Task: estimate the GGA-PBEsol result for cubic SrTiO3 in Pm-3m, cubic (+1% biaxial strain in the (001) plane).
Answer: min. optical phonon freq. at Γ (imag. as negative) -136.9 1/cm and average ε∞ 6.383
When unstrained SrTiO3 (perovskite, Pm-3m) is measured, the electronic permittivity is 5.2.

Q: What does PET-OMAD-S (machine-learned potential) give for YIn3Al2N6 in Cm?
A: The min. optical phonon freq. at Γ (imag. as negative) is 82.25 1/cm.